First-principles data

When WOF₄ adsorbed on hydroxylated α-cristobalite SiO₂(101) with 4.9 single Si–OH groups per nm² (coverage 0.61 per nm², intact) is calculated with rev-vdW-DF2//r2SCAN+rVV10 (remark: the same calculation in r2SCAN+rVV10 missed its lab check), the E_ads (negative for stable adsorption) is -0.90 eV. When trisilicon tetranitride (Si₃N₄) (space group P6₃/m) (β-Si3N4-type structure, in shear on (01-10) along [0001], other stresses relaxed) is calculated with r²SCAN, the separation of the silicon–nitrogen neighbours most extended by the load when sheared to 17.5% strain is 1.765 Å, the separation of the silicon–nitrogen neighbours most extended by the load when sheared to 21% strain is 1.785 Å, the separation of the silicon–nitrogen neighbours most extended by the load when sheared to 23.1% strain is 1.801 Å, the separation of the silicon–nitrogen neighbours most extended by the load when sheared to 23.8% strain is 1.809 Å, the separation of the silicon–nitrogen neighbours most extended by the load when sheared to 24.5% strain is 1.819 Å and the separation of the silicon–nitrogen neighbours most extended by the load when sheared to 24.9% strain is 1.832 Å. When an H on metal at an O vacancy holding one H (charge +1) in amorphous mixed oxide of indium, gallium and zinc in the atomic proportions 5:1:3 is calculated with r²SCAN (remark: such values missed their lab check, which had only other elements; a learned potential made the glass; some sites aren't minima in HSE06; some sites include a lasting rearrangement of the glass), the absolute ²H quadrupole coupling constant C_Q, averaged over 12 sites is 0.053 MHz, the smallest absolute ²H quadrupole coupling constant C_Q among 12 sites is 0.038 MHz, the largest absolute ²H quadrupole coupling constant C_Q among 12 sites is 0.066 MHz and the ²H C_Q magnitude std. dev. (1σ, 12 sites) is 0.009 MHz. We ran TASK on r2SCAN+rVV10 geometries on a shorted capacitor of polar (Pca21) Hf0.5Zr0.5O2 (001) between Mo(110) electrodes (8 cation planes thick, ordered alloy, bcc Mo strained to fit the film, abrupt single-domain model, polarization counted from cubic fluorite, with 1/2 O added for each outermost cation at its top interface, at the bottom electrode) (remark: the same calculation in r2SCAN+rVV10 missed its lab check; includes any change in the interface's bonding) and found that its ΔφBn on switching P from pointing toward the electrode to pointing away from it is 0.20 eV.